Relaxed structures from a DFT study of Ga on Al's site next to Si on Al's site in AlN (P63mc)

They can include metastable forms, forms that only their symmetry keeps from distorting, and reference structures, such as a clean host or a free molecule. Many lattices were held, and may come from another functional. Learned potentials proposed many of the starting structures, and made any amorphous part.

A supercell with the defect (34 Al, 1 Ga, 36 N and 1 Si atoms, charge +1), relaxed in r2SCAN:
72
Lattice="-7.7678 -2.6908 -4.9789 7.7678 2.6908 -4.9789 4.6607 -8.0725 4.9789" pbc="T T T"
N -1.555 -0.889 -8.053
N 1.554 -0.897 -8.058
Al 0 -1.79 -7.47
N -1.553 -4.484 -5.564
N 1.553 -4.495 -5.577
N 4.685 -4.486 -5.556
N -3.109 -1.792 -5.572
N -0.013 -1.779 -5.569
N 3.102 -1.794 -5.557
N 4.657 0.897 -5.566
Al 1.557 -6.283 -4.983
Al 4.66 -6.28 -4.976
Al -3.106 -3.587 -4.978
Al -0.002 -3.583 -4.98
Al 3.111 -3.59 -4.981
Al -1.57 -0.908 -4.97
Al 1.549 -0.896 -4.975
Al 4.656 -0.896 -4.976
Al 6.213 1.791 -4.982
N -1.543 -6.284 -3.071
N 1.554 -6.283 -3.095
N 4.651 -6.286 -3.073
N 7.766 -6.279 -3.08
N -3.109 -3.59 -3.08
N 0.005 -3.59 -3.075
N 3.101 -3.596 -3.072
N 6.221 -3.585 -3.084
N -1.557 -0.898 -3.08
N 1.548 -0.892 -3.079
N 4.662 -0.897 -3.08
N 7.768 -0.899 -3.079
N -4.657 -6.283 -3.018
Al -3.094 -7.18 -2.472
Al 0.014 -7.172 -2.506
Al 3.094 -7.171 -2.506
Al 6.209 -7.18 -2.489
Al -4.662 -4.475 -2.474
Al -1.556 -4.484 -2.493
Al 1.55 -4.501 -2.514
Al 4.664 -4.487 -2.502
Al 7.754 -4.495 -2.499
Al -3.109 -1.8 -2.484
Al 0.003 -1.796 -2.49
Al 3.103 -1.792 -2.503
Al 6.21 -1.792 -2.484
Al 9.315 -1.782 -2.486
Al 4.659 0.894 -2.494
N -1.549 -9.848 -0.59
N 6.197 -7.177 -0.589
N 0.092 -7.129 -0.558
N 3.012 -7.121 -0.557
N 1.512 -4.617 -0.575
N -1.559 -4.484 -0.594
N 4.706 -4.506 -0.609
N 7.783 -4.482 -0.609
N 10.873 -4.483 -0.608
N 0.007 -1.807 -0.587
N 3.097 -1.763 -0.608
Al 0.011 -8.982 0.009
Al -1.55 -6.259 0.009
Si 1.548 -6.287 0.01
Al 4.665 -6.269 0.009
Al 7.764 -6.279 -0.003
Al -0.023 -3.595 0.009
Ga 3.124 -3.592 0.017
Al 6.233 -3.585 0
Al 1.55 -0.887 0.002
N 1.554 -6.279 1.792
N 4.657 -6.276 1.898
N 7.766 -6.271 1.905
Al 3.121 -7.185 2.48
Al 6.214 -7.175 2.488

A supercell with the defect (34 Al, 1 Ga, 36 N and 1 Si atoms, charge +1), relaxed in HSE06:
72
Lattice="-7.7678 -2.6908 -4.9789 7.7678 2.6908 -4.9789 4.6607 -8.0725 4.9789" pbc="T T T"
N -1.555 -0.889 -8.052
N 1.554 -0.898 -8.058
Al 0 -1.79 -7.471
N -1.553 -4.484 -5.564
N 1.553 -4.495 -5.577
N 4.685 -4.486 -5.555
N -3.109 -1.792 -5.572
N -0.013 -1.779 -5.568
N 3.102 -1.794 -5.557
N 4.657 0.896 -5.565
Al 1.557 -6.283 -4.983
Al 4.66 -6.28 -4.976
Al -3.107 -3.588 -4.979
Al -0.002 -3.583 -4.98
Al 3.111 -3.59 -4.981
Al -1.57 -0.907 -4.97
Al 1.549 -0.896 -4.975
Al 4.655 -0.896 -4.977
Al 6.213 1.791 -4.982
N -1.543 -6.285 -3.07
N 1.554 -6.283 -3.095
N 4.651 -6.286 -3.072
N 7.767 -6.279 -3.08
N -3.109 -3.59 -3.08
N 0.006 -3.591 -3.074
N 3.101 -3.596 -3.072
N 6.221 -3.585 -3.083
N -1.557 -0.898 -3.08
N 1.549 -0.892 -3.079
N 4.662 -0.897 -3.079
N 7.769 -0.899 -3.079
N -4.657 -6.283 -3.022
Al -3.094 -7.179 -2.473
Al 0.014 -7.172 -2.505
Al 3.094 -7.171 -2.506
Al 6.21 -7.18 -2.489
Al -4.662 -4.476 -2.474
Al -1.556 -4.484 -2.494
Al 1.55 -4.502 -2.513
Al 4.664 -4.487 -2.501
Al 7.754 -4.495 -2.499
Al -3.109 -1.8 -2.484
Al 0.003 -1.796 -2.49
Al 3.103 -1.792 -2.502
Al 6.21 -1.792 -2.483
Al 9.316 -1.782 -2.488
Al 4.659 0.894 -2.495
N -1.549 -9.848 -0.589
N 6.197 -7.177 -0.589
N 0.094 -7.128 -0.557
N 3.01 -7.119 -0.556
N 1.515 -4.617 -0.573
N -1.559 -4.484 -0.594
N 4.702 -4.504 -0.608
N 7.783 -4.482 -0.609
N 10.872 -4.483 -0.608
N 0.007 -1.808 -0.587
N 3.097 -1.768 -0.607
Al 0.011 -8.982 0.009
Al -1.549 -6.259 0.009
Si 1.548 -6.286 0.009
Al 4.664 -6.268 0.009
Al 7.764 -6.279 -0.003
Al -0.023 -3.595 0.008
Ga 3.124 -3.593 0.017
Al 6.232 -3.585 -0.001
Al 1.55 -0.887 0.002
N 1.554 -6.279 1.789
N 4.657 -6.276 1.898
N 7.766 -6.27 1.905
Al 3.121 -7.185 2.478
Al 6.215 -7.175 2.488

A supercell with the defect (34 Al, 1 Ga, 36 N and 1 Si atoms, charge +1), relaxed in PBEsol:
72
Lattice="-7.7678 -2.6908 -4.9789 7.7678 2.6908 -4.9789 4.6607 -8.0725 4.9789" pbc="T T T"
N -1.555 -0.89 -8.052
N 1.554 -0.897 -8.058
Al 0 -1.79 -7.471
N -1.553 -4.484 -5.563
N 1.553 -4.495 -5.577
N 4.685 -4.487 -5.556
N -3.11 -1.793 -5.573
N -0.012 -1.779 -5.568
N 3.103 -1.794 -5.558
N 4.656 0.897 -5.565
Al 1.557 -6.283 -4.98
Al 4.659 -6.281 -4.976
Al -3.107 -3.589 -4.98
Al -0.001 -3.583 -4.98
Al 3.112 -3.591 -4.983
Al -1.57 -0.907 -4.972
Al 1.55 -0.896 -4.975
Al 4.656 -0.897 -4.977
Al 6.213 1.791 -4.982
N -1.544 -6.284 -3.07
N 1.554 -6.282 -3.092
N 4.652 -6.286 -3.071
N 7.767 -6.279 -3.079
N -3.109 -3.59 -3.08
N 0.006 -3.59 -3.074
N 3.101 -3.596 -3.074
N 6.221 -3.585 -3.083
N -1.558 -0.898 -3.079
N 1.549 -0.893 -3.078
N 4.662 -0.898 -3.079
N 7.769 -0.899 -3.079
N -4.657 -6.283 -3.023
Al -3.094 -7.18 -2.474
Al 0.013 -7.172 -2.504
Al 3.095 -7.172 -2.505
Al 6.21 -7.18 -2.49
Al -4.662 -4.476 -2.476
Al -1.556 -4.483 -2.495
Al 1.551 -4.5 -2.512
Al 4.664 -4.486 -2.502
Al 7.755 -4.494 -2.498
Al -3.11 -1.8 -2.485
Al 0.002 -1.795 -2.491
Al 3.103 -1.793 -2.503
Al 6.21 -1.792 -2.484
Al 9.315 -1.783 -2.487
Al 4.658 0.894 -2.496
N -1.549 -9.848 -0.589
N 6.197 -7.176 -0.589
N 0.092 -7.129 -0.558
N 3.013 -7.122 -0.556
N 1.518 -4.612 -0.573
N -1.557 -4.484 -0.594
N 4.699 -4.502 -0.607
N 7.782 -4.482 -0.607
N 10.872 -4.483 -0.606
N 0.007 -1.806 -0.587
N 3.097 -1.772 -0.606
Al 0.011 -8.981 0.008
Al -1.549 -6.26 0.008
Si 1.549 -6.286 0.009
Al 4.663 -6.269 0.008
Al 7.763 -6.278 -0.003
Al -0.02 -3.594 0.007
Ga 3.124 -3.592 0.018
Al 6.231 -3.585 0
Al 1.55 -0.887 0.001
N 1.554 -6.279 1.793
N 4.656 -6.277 1.898
N 7.765 -6.271 1.906
Al 3.119 -7.184 2.48
Al 6.214 -7.175 2.487

A supercell with the defect (34 Al, 1 Ga, 36 N and 1 Si atoms, charge +1), relaxed in RPBE:
72
Lattice="-7.7678 -2.6908 -4.9789 7.7678 2.6908 -4.9789 4.6607 -8.0725 4.9789" pbc="T T T"
N -1.555 -0.89 -8.052
N 1.555 -0.898 -8.058
Al 0 -1.79 -7.472
N -1.553 -4.484 -5.563
N 1.552 -4.496 -5.575
N 4.685 -4.487 -5.554
N -3.109 -1.792 -5.573
N -0.012 -1.779 -5.569
N 3.102 -1.794 -5.556
N 4.657 0.897 -5.565
Al 1.558 -6.283 -4.981
Al 4.659 -6.281 -4.976
Al -3.106 -3.586 -4.98
Al -0.001 -3.582 -4.981
Al 3.112 -3.591 -4.982
Al -1.569 -0.907 -4.972
Al 1.549 -0.897 -4.975
Al 4.656 -0.896 -4.978
Al 6.213 1.791 -4.982
N -1.543 -6.284 -3.07
N 1.554 -6.284 -3.093
N 4.652 -6.287 -3.072
N 7.767 -6.279 -3.079
N -3.11 -3.59 -3.08
N 0.005 -3.589 -3.074
N 3.101 -3.595 -3.072
N 6.222 -3.585 -3.083
N -1.558 -0.898 -3.079
N 1.548 -0.892 -3.079
N 4.662 -0.897 -3.08
N 7.769 -0.899 -3.079
N -4.657 -6.283 -3.013
Al -3.093 -7.181 -2.472
Al 0.013 -7.173 -2.505
Al 3.095 -7.172 -2.505
Al 6.21 -7.18 -2.49
Al -4.662 -4.474 -2.474
Al -1.556 -4.483 -2.495
Al 1.55 -4.501 -2.514
Al 4.665 -4.487 -2.504
Al 7.755 -4.495 -2.499
Al -3.11 -1.8 -2.485
Al 0.002 -1.795 -2.491
Al 3.103 -1.791 -2.506
Al 6.21 -1.792 -2.484
Al 9.314 -1.784 -2.485
Al 4.659 0.894 -2.496
N -1.55 -9.847 -0.59
N 6.198 -7.178 -0.589
N 0.09 -7.131 -0.558
N 3.014 -7.122 -0.557
N 1.51 -4.615 -0.577
N -1.559 -4.484 -0.595
N 4.708 -4.507 -0.61
N 7.784 -4.483 -0.608
N 10.872 -4.483 -0.607
N 0.007 -1.807 -0.587
N 3.097 -1.761 -0.609
Al 0.01 -8.982 0.008
Al -1.549 -6.26 0.007
Si 1.548 -6.287 0.009
Al 4.664 -6.271 0.008
Al 7.763 -6.279 -0.004
Al -0.023 -3.594 0.007
Ga 3.124 -3.591 0.017
Al 6.234 -3.585 0
Al 1.549 -0.885 0.001
N 1.554 -6.279 1.794
N 4.656 -6.276 1.898
N 7.765 -6.271 1.905
Al 3.12 -7.184 2.479
Al 6.213 -7.175 2.487
